Computed values

At the HSE06+D3 level, monoclinic copper(II) bromide (space group #12) shows a magnetic moment per atom of 0.00 μB/atom.
At the r²SCAN level, trigonal Ga<sub>2</sub>Pd<sub>3</sub>TeZr<sub>3</sub> (space group #156) shows a magnetic moment per atom of 0.00 μB/atom.
At the r2SCANh level, orthorhombic BCuS<sub>2</sub> (space group #21) shows a magnetic moment per atom of 0.00 μB/atom.
At the r²SCAN level, orthorhombic B<sub>12</sub>Be<sub>2</sub>VY<sub>3</sub> (space group #55) shows a magnetic moment per atom of 0.00 μB/atom.